| crystal | symmetry | case | method | result |
|---|---|---|---|---|
| Al5As3Se3 | Pmm2, orthorhombic | at 0.5 GPa | mBJ | directionally averaged hole effective mass (harmonic mean) 1.086 m0 |
| La4Ti3O12 | R-3, rhombohedral | [11-20]–[1-100] shear strain: +5.4% | r2SCAN | directionally averaged hole effective mass (harmonic mean) 1.285 m0; strain energy Es 10.62 meV atom⁻¹; shearing stress 5.121 GPa |